{"compound": "BaSrSiO4", "space_group": "P2_1/c", "method": "r2SCAN", "compression modulus [GPa]": 86}
{"compound": "Ti4CuAu3", "space_group": "P4/nmm", "method": "r2SCAN", "compression modulus [GPa]": 154}